HSE03 predicts that a (10-10) film of MgLaCu2 (about 8 Å thick, with Co for the outermost Cu) has a density of states within about 0.2 eV of the Fermi energy of 0.540 states/eV per atom, a spin polarisation in the vicinity of the Fermi level of -9.75 % and a largest on-site spin moment of 1.745 μ_B.

DFT-PBEsol predicts that MgHg2ZnS4 [P3m1] has a ΔEf of -0.63 eV atom⁻¹.

DFT-PBEsol predicts that TiTaNiAu [P4mm] (remark: without LO-TO splitting) has a highest phonon wavenumber at q = 0 (without LO–TO splitting) of 266 cm⁻¹.

DFT-PBEsol predicts that the (001) surface of CsYbI3 [Pnma] (12.5 Å film) has a VBM depth below vacuum of 3.60 eV.

hybrid DFT (HSE06) gives the (110) surface of Ti3RhZn2 [P4mm] (6.6 Å film) a calculated band gap of 0.00 eV.

hybrid DFT (HSE06) gives the (010) surface of Bi2SSe2 [Pnma] (6.1 Å film) a calculated direct band gap of 2.054 eV.

PET-OMat-S (machine-learned potential) gives Sc2SbTe [R3m] a C44 of 41.46 GPa, a polycrystalline Poisson's ratio ν (Hill average) of 0.277, a vL (polycrystal) of 4.387 km s⁻¹, a vt (polycrystal) of 2.435 km s⁻¹ and a Debye temperature ΘD from the average sound velocity of 272.8 K.

DFT-PBEsol predicts that the Pb_Al defect (next to 2 Al and 6 Au) in La2Au7Al3 [P2/m] (1 in 6) has a substitution energy E_sub of 1.01 eV.

r²SCAN+D3(BJ) predicts that the (11-20) surface of Hf3NbAl2 [P-3m1] (9.5 Å film) has a density of states within about 0.2 eV of the Fermi energy of 0.768 states/eV per atom.

DFT (r2SCAN) predicts that ZnIn4Ga5 [P1] (remark: doubtful) has a density of states within about 0.4 eV of the Fermi energy of 0.377 states/eV per atom.

hybrid DFT (HSE06) predicts that MnPdTe4 [C2/m] has a calculated band gap of 0.00 eV.

DFT (LDA) predicts that Nb4Ag3 [P6/mmm] has a mean atomic volume of 17.0 A^3/atom.

DFT-PBEsol predicts that In substituting for Al in V2Rh9Al [P4/mmm] (1 in 4) has a substitution energy E_sub of 1.32 eV.

hybrid DFT (HSE06) gives the (100) surface of In4SbSe3 [I4/mmm] (8.8 Å film) (remark: doubtful: it includes the strain energy of another functional's geometry) a surface energy per unit area of 0.28 J/m².

PBEsol+U predicts that the Pb_Fe defect in KFeO2 [I-42d] (1 in 8) has a total spin moment ms of the cell of 4 μ_B and a largest on-site spin moment of 4.063 μ_B.

hybrid DFT (HSE06) predicts that the (10-10) surface of CaTaN2 [R-3m] (4.5 Å film) (remark: doubtful: it includes the strain energy of another functional's geometry) has a surface energy per unit area of 2.58 J/m².